First-principles data

compound & system & functional & remark & free-surface segregation energy from a substitutional site in bulk Cu (negative if bound) (solute at its most stable site on either fracture surface) [eV] \\
\hline
Pd segregated at the Σ5 (210)[001] symmetric tilt grain boundary in fcc Cu & one solute per 0.86 nm² of boundary area & r²SCAN & not checked against measurements & -0.11 \\